Calculated properties

DFT-r2SCAN gives ScTi2Se4 [C2/m] a C44 of 43.4 GPa, a C55 of 42.1 GPa, a C66 of 41.7 GPa, a C15 of -2.0 GPa, a C25 of 5.5 GPa and a C35 of 10.5 GPa.